Calculated properties

short-circuited TiN(111)/Hf0.5Zr0.5O2(001)/TiN(111) capacitor with a polar Pca2_1 film and N-terminated electrodes, 8 cation planes thick, ordered alloy, rock-salt TiN strained to fit the film, abrupt single-domain model, polarization counted from cubic fluorite, with 1/2 H added for each outermost cation at its top interface, polarized away from the top interface, at the interface that the polarization points toward by r2SCAN+rVV10 (remark: not checked against measurements; an electrode reconstructed; the film reconstructed here) → areal density of contacts from the film's O to the electrode's Ti 1.3 per nm², shortest length of contacts from the film's O to the electrode's Ti 2.04 Å, mean length of contacts from the film's O to the electrode's Ti 2.04 Å, areal density of contacts from the film's Hf to the electrode's N 6.3 per nm², shortest length of contacts from the film's Hf to the electrode's N 2.23 Å, mean length of contacts from the film's Hf to the electrode's N 2.52 Å